Within r²SCAN, an O atom (bonded to 1 In and 2 Ga; 2.83 Å from the defect) at an O vacancy (charge +2; the missing O was bonded to 2 In and 1 Ga; nearest metals In at 2.1 Å, In at 2.5 Å, Ga at 2.6 Å, Ga at 3.2 Å and Zn at 3.6 Å) in amorphous InGaZnO4 of low density (5.53 g/cm³) (remark: not checked against measurements; a learned potential made the glass; includes a lasting rearrangement of the glass; without the cell's charged background, about 0.2 eV higher per unit of positive charge; with the core hole its sign may differ) is found to have a ΔEB(O 1s, initial state) with respect to the pristine-film O average of -0.21 eV and an O 1s binding energy shift without final-state effects, relative to the same atom in the absence of the defect of 0.11 eV.
Within transition-state theory on ωB97M-V//r2SCAN+rVV10, the reaction O-H* + Ru(EtCp)2 → O-Ru(EtCp)* + EtCpH (Ru(EtCp)2 = bis(ethylcyclopentadienyl)ruthenium) at a full inhibitor layer of pivalic acid (bound by tBuCOOH + OH* → C5H9O2* + H2O; 2.8 per nm²) on amorphous SiO2 with 4.1 OH per nm² (1.45 nm² cell, gas at 10 Pa) (remark: not checked against measurements; one patch of a glass that a learned potential made; the slab has a lower form; with estimated vibrations) is found to have an activation energy of the reaction from the adsorbed state, from the local Arrhenius slope at 250 °C of 3.53 eV, a lg(k/s⁻¹) for the reaction starting from the adsorbed state, 250 °C of -23.0, a log10 of the rate constant of the reverse reaction in s⁻¹ at 250 °C of 5.6 and a log10 of the reaction probability per impingement at T = 250 °C of -34.5.